{"compound": "Se2S", "space_group": "P1", "system": "-2.4% biaxial strain in the (001) plane", "method": "rev-vdW-DF2", "cell volume per atom [Å³/atom]": 27.9}
{"compound": "FeWO₄Cl", "space_group": "No. 59", "system": "parallel (FM) spin order", "method": "rev-vdW-DF2", "cell volume per atom [Å³/atom]": 17.2}